Simulation summary

1. TaSnS3Se (space group P3m1): GGA-PBE density of states within about 0.2 eV of the Fermi level 0.344 states/eV per atom
2. AgTe₃ (space group No. 229): GGA-PBE (remark: doubtful) density of states within about 0.2 eV of the Fermi level 0.409 states/eV per atom, mean Fermi velocity 8.157 10⁵ m/s
3. TiN: LDA density of states within about 0.2 eV of the Fermi level 0.392 states/eV per atom, mean Fermi velocity 7.416 10⁵ m/s, shear modulus (Hill average) 215.6 GPa, Young's modulus (Hill average) 528.6 GPa, elastic constant C11 697.6 GPa, elastic constant C12 133.2 GPa [experimental value: shear modulus 173 GPa (Brillouin scattering), Young's modulus 450 GPa (298 K), C11 625 GPa (cubic), C12 165 GPa (cubic)]
4. face-centered cubic Ru: r²SCAN density of states within about 0.2 eV of the Fermi level 1.036 states/eV per atom, mean Fermi velocity 7.106 10⁵ m/s
5. SrTl (space group No. 221), on the lattice of SrHg: r²SCAN density of states within about 0.2 eV of the Fermi level 0.495 states/eV per atom, mean Fermi velocity 8.813 10⁵ m/s
6. WP (space group No. 187), at 10 GPa: AM05 density of states within about 0.2 eV of the Fermi level 0.344 states/eV per atom, mean Fermi velocity 7.391 10⁵ m/s
7. ReSTe (space group No. 160): PBE+D3(BJ) density of states within about 0.2 eV of the Fermi level 0.809 states/eV per atom, mean Fermi velocity 2.923 10⁵ m/s, shear modulus (Hill average) 23.52 GPa, Young's modulus (Hill average) 61.69 GPa, elastic constant C11 135.9 GPa, elastic constant C12 18.69 GPa
8. HfZrN₂ (space group No. 123), on the lattice of HfTiN2: GGA-PBEsol density of states within about 0.2 eV of the Fermi level 0.272 states/eV per atom, mean Fermi velocity 11.06 10⁵ m/s